DFT results

[B3LYP-D4/C-PCM with no outer waters] [Ag(NH2OH)(H2O)3]+ in aqueous media, roughly seesaw, singlet, ligand bound by 1 amine N, protonated at O on N; ligand, in any protonation state: hydroxylamine: bond length d(Ag–N) to the amine donor = 2.227 angstrom, shortest bond distance between silver and an aqua ligand = 2.311 angstrom, longest Ag–water bond distance = 2.803 angstrom
[B3LYP-D4/C-PCM with no outer waters] [Ag(C2H4NO2)(H2O)3] in aqueous solution, distorted seesaw, singlet, ligand bound by 1 amine N; ligand, in any protonation state: glycinate: bond length d(Ag–N) to the amine donor = 2.198 angstrom, shortest bond distance between silver and an aqua ligand = 2.254 angstrom, longest Ag–water bond distance = 2.786 angstrom